Simulation summary

formula  symmetry  functional  result
LiMg14MnO16  Pmmm, orthorhombic  r2SCAN+U  depth of the opposite-spin VBM below the overall VBM 1.48 eV; opposite-spin conduction band edge above the CBM 1.92 eV
Rb4CrS4  P42/nmc, tetragonal  r2SCAN+rVV10  unsigned quadrupole coupling constant (QCC) of Cr 5.05 MHz; position of the highest-frequency peak in the chromium NQR spectrum 2.53 MHz; EFG V_zz (S) 5.34 ×10²¹ V/m²; electric field gradient asymmetry η at the sulfur nucleus 0.28; unsigned quadrupole coupling constant (QCC) of S 8.97 MHz; position of the highest-frequency peak in the sulfur NQR spectrum 4.54 MHz